First-principles data

[PBEsol] Sc2AlN3 (Immm): volume = 10.3 Å³ per atom
[PBE+D3(BJ)] InGaAlP3 (P3m1): hole mass (harmonic mean over directions) = 0.250 m_e